PBEsol gives a 5-atom Cu cluster on Si(111), with one H on each top Si atom (lowest form found, unreacted with the surface) (remark: the same calculation in r2SCAN+rVV10 missed its lab check; includes a change of depth between the clusters; a larger cell may hold a lower, longer shape; rests on an intact structure that is metastable against reacting with the surface) a fragmentation energy into adsorbed clusters of 3 and 2 atoms of 1.71 eV.
rev-vdW-DF2 gives a 5-atom Ni cluster on hydroxylated monoclinic HfO2(-111), with 2.3 terminal OH and 2.3 bridging OH per nm² (lowest form found, unreacted with the surface) (remark: the same calculation in r2SCAN+rVV10 missed its lab check; rests on an intact structure that is metastable against reacting with the surface) a fragmentation energy into adsorbed clusters of 3 and 2 atoms of 1.81 eV.